C10H10O4Se2 in P-1, #2 (at the lattice parameters of C10H10O4S2) was studied in r2SCAN+D3(BJ), where its hole mass (harmonic mean over directions) equals 1.192 m_e. Within r2SCAN+rVV10, ruthenium tetraoxide in C2/c, #15 (under biaxial strain of +2% in the (001) plane, other dimensions fixed) is found to have a mean electron effective mass of 2.32 m_e. AgZn5 in P-62m, #189 was studied in SOGGA, where its bulk modulus equals 110 GPa. Within DFT (r2SCAN), K4PtP2 in R-3m, #166 is found to have a volume of 33.7 Å³/atom. In the lab, CeNi2Si2 (I4/mmm) shows a band gap of 0 eV (a metal, no gap). Within DFT-PBEsol, CeNi2Si2 in I4/mmm is found to have a theoretical band gap of 0.00 eV. Within MS2, Ta2Ni5Pd5 in Pmmm, #47 is found to have a reflectance at 589 nm of 59.71 %, a refractive index at 589 nm of 3.925, an extinction coefficient at 589 nm of 3.835, a refractive index at 193 nm of 1.117 and an extinction coefficient at 193 nm of 2.083. Within r2SCAN+D3(BJ), oxygen in C2/m, #12 (at p = 4.5 GPa) (remark: doubtful) is found to have a hole mass (harmonic mean over directions) of 2.077 m_e. Na3Mn2BiO6 in C2, #5 (+0.75% equibiaxial strain in (001)) was studied in hybrid DFT (HSE06), where its net magnetic moment equals 0.00 μB/atom.